{"compound": "GaAl3Ni4Mn4Nb4", "space_group": "P-43m", "method": "TM", "remark": "doubtful: the cell isn't fully relaxed", "computed VBM–CBM gap [eV]": 0.00}